- Fe₆GaSb₃ in P4/mmm: r²SCAN elongation of the Wulff polyhedron 1, Wulff shape flatness 7.09, dominant facet family's share of the equilibrium crystal shape (ECS) area 78 %, ⟨γ⟩_Wulff 0.27 J m-2, formation energy of a 5 nm nanoparticle 0.162 eV/atom, sphericity of the Wulff shape 0.51
- BaLaCuZnSi₂ in P3m1: r²SCAN shear elastic modulus 39 GPa, Young's modulus 96 GPa
- ScNi₃Cu₂ in P6₃mc, (101̄3) surface, spin-restricted: r²SCAN specific surface energy 1.95 J m-2
- ScMoB₄ in Pbam: r²SCAN calculated Eg (direct) 0.42 eV, bandgap calculated with spin–orbit coupling (SOC) 0.23 eV
- BiTeOF₇ in P2₁: HSE E_f -2.05 eV/atom
- HfTa₁₆B₄C₁₅ in P3̄m1: r²SCAN shear elastic modulus 230 GPa, Young's modulus 559 GPa
- Zr₆Ge₂Si₉P in P1̄, (001) surface: RPBE (remark: on (001), next to P, Si and Zr) final-state energy EFS for H₂ dissociation (adjacent fragments, RPBE) -0.45 eV
- HfNiCu₂ in Pmmn: r²SCAN average energy of a set of vacancies 1.49 eV
- Sr₃ThAl₈ in Pmma: r²SCAN calculated density 4.02 g cm⁻³, signed distance to the hull of all other phases (positive above) 34 meV/atom, cohesive energy 3.65 eV/atom, DOS(EF) 0.30 per eV per atom
- Cs3Cu6Ti2ReTe4Se8 in P1: r²SCAN volume 31.9 Å³/atom
- Nb₅Se₂S₂ in P4₂/n, (100) surface: r²SCAN specific surface energy 0.81 J m-2
- α-PbO2-type germanium dioxide in Pbcn: GGA-PBEsol shear elastic modulus 133 GPa, Young's modulus 337 GPa; vs measured: GeO2 (amorphous, glass): Young's modulus = 43.3 GPa; GeO2 (amorphous, vitreous): shear modulus = 18.1 GPa (298 K)